a Si dangling bond (backed by one Ge, one O and one Si) near the interface of SiO2 on Si0.5Ge0.5(001) strained to Si, 0.7 Å into the Si0.5Ge0.5 from interface 2, total charge +1, reaction: among the atoms of Si-H + H on an anion, a step that breaks O-H and forms H-H
functional: DFT (r2SCAN)
remark: one path at one site in one model; a more direct path may be much lower; the same calculation in HSE06 missed its lab check
energy of the transition state relative to the neutral dangling bond alone, H2 in the gas and a hole at the valence edge of Si0.5Ge0.5: 0.73 eV